DFT results

Crystal; Symmetry; System; Functional; Remark; Result
hexagonal BaCu2; P6/mmm; (10-11) facet; PBE; -; surface energy per unit area 0.50 J/m²
triclinic Tl3GaS3; P-1; -; the Wannier-Mott model (on r2SCAN's masses and permittivity); by the Wannier-Mott model; calculated excitonic binding energy entering the optical bandgap 0.04 eV
20 µm film of 4H-polytype BP doped to 3.7 × 10¹⁵ per cm³; -; -; PBEsol; -; energy relative to the phase-separated binaries 2.0 meV per atom
orthorhombic K2BaTe2; Pnma; (100) facet; r2SCAN+rVV10; -; surface energy per unit area 0.35 J/m²
strained AlIn3Sb4 with ε = +1.4%; -; -; PBEsol; -; energy relative to the phase-separated binaries 4.7 meV per atom
monoclinic LaB4N5; P2_1; -; r2SCAN+rVV10; -; enthalpy of formation -1.44 eV/atom
rocksalt lanthanum monoxide; Fm-3m; -; r2SCAN+rVV10; -; "volumetric mass density 7.62 g/cm^3; formation energy with respect to competing phases -15 meV per atom; energy of cohesion 6.67 eV/atom; N(EF) 0.51 per eV per atom"
rhombohedral Sr3MgSnO6; R-3c; -; PBEsol; -; volumetric mass density 5.40 g/cm^3
cubic Li2PdGa; F-43m; (331) facet; r2SCAN+rVV10; -; surface energy per unit area 1.07 J/m²
monoclinic Rb2Cu9S6; Pm; spin-restricted; r²SCAN; -; volume per atom 18.7 Å3/atom
10^20.3 cm⁻³ Ga-doped silicon grown at a temperature of 650 °C; -; -; VASP (PBEsol); -; "log₁₀ of the valence-band hole concentration in cm⁻³ 20.30; base-10 logarithm of the compensating charge per cubic centimeter 14.27; log10 of the solid solubility limit in atoms/cm³ 19.23; supersaturation (μ − μ_sat) 0.335 eV"
BaAgGe; Immm; -; PBE; -; calculated VBM–CBM gap 0.00 eV